Simulation summary

Formula, Symmetry, System, Functional, Result, measured
Ir7Al, #225, -, "r2SCAN, quasi-harmonic to first order", direction-averaged linear expansion coefficient α_L(300 K) computed with the r2SCAN functional 7.0 ppm/K; r2SCAN average linear TEC in the range 300–1000 K 7.3 ppm/K; r2SCAN Grüneisen parameter γ at room temperature 2.50; constant-volume thermal pressure coefficient at room temperature from the r2SCAN functional 7.09 MPa/K, -
WMoTe4, #51, -, r2SCAN, mass density 8.09 g/cc; E_hull (compound itself excluded from the hull) 16 meV atom⁻¹; cohesive energy 3.98 eV atom⁻¹, -
Ca2Pd3Zn, #166, spin-orbit: if heavy, r2SCAN, "r2SCAN electron-phonon resistivity at room temperature in the lowest-resistivity direction, including any SOC correction 7.46 micro-ohm cm; resistivity anisotropy ρ_max/ρ_min (r2SCAN, with any spin-orbit correction) 1.67; electrical resistivity due to phonon scattering at 77 K in the Ziman approximation, using r2SCAN with any correction for spin-orbit interaction 1.85 micro-ohm cm; relative increase in electron-phonon resistivity with temperature at room temperature in r²SCAN (spin-orbit correction included, if any) 0.352 % per K; Drude scattering time τ at room temperature 25.2 fs; ħω_p (r²SCAN) 4.36 eV", -
FeCrO3, #161, -, r2SCAN+U, cell volume per atom 10 Å³/atom, -
Ba3WO6 (tribarium tungstate), #225, -, G0W0 from r2SCAN, calculated minimum direct G0W0 band gap without excitonic effects 4.53 eV, -
Ba3CaCe3ThAs8, #166, -, r2SCAN+rVV10, bulk modulus B 60 GPa, -
LiAlP2S6, P-31c, -, "r2SCAN+rVV10, Reuss's bound at 300 K", bulk modulus (Reuss bound) at room temperature calculated with r²SCAN 20.9 GPa, -
Hf2AuC, #194, -, r2SCAN, rigidity modulus 64 GPa; modulus of elasticity 170 GPa, -
Fe4CoAlSi4, #99, -, r2SCAN, bulk modulus B 249 GPa, -
fluorite-type copper dialuminide, -, -, r2SCAN, "phonon-limited resistivity at room temperature along the most conductive direction (r2SCAN) 4.02 micro-ohm cm; resistivity anisotropy ρ_max/ρ_min (r2SCAN) 1.00; phonon contribution to the resistivity at 77 K (Ziman formula, r2SCAN meta-GGA) 0.36 micro-ohm cm; temperature coefficient of resistivity (TCR) due to electron-phonon scattering at room temperature, calculated with r2SCAN 0.405 % per K; Drude scattering time τ at room temperature 18.2 fs; ħω_p (r²SCAN) 8.17 eV", -
LiScP2S6, #163, -, "MPB, on r2SCAN with the gap of HSE06", short-wavelength limit of anomalous group-velocity dispersion in a waveguide 680 nm, -
chalcopyrite copper aluminum telluride, -, temperature: 300, Boltzmann equation in r2SCAN+rVV10, BTE-calculated mean phonon thermal conductivity κ_ph at room temperature using the r²SCAN functional 11.01 W/(m K); lowest principal lattice thermal conductivity at room temperature from the phonon Boltzmann equation with r2SCAN force constants 10.77 W/(m K); max/min LTC anisotropy at room temperature (DFT-r2SCAN + BTE) 1.03; average relative linewidth ⟨Γ/ω⟩ at room temperature from the r2SCAN phonon Boltzmann equation 0.93 %; fraction of the phonon thermal conductivity carried by interband tunneling at room temperature (r2SCAN BTE) 1.00 %, thermal conductivity 0.032 W/(cm K) (chalcopyrite)